Calculated properties

orthorhombic LaGaO3 (Pnma) by AMSET (on r2SCAN's bands) => μe in the photodiode 75.8 cm²/(V s), mobility μp of holes in the photodiode material 7.1 cm²/(V s)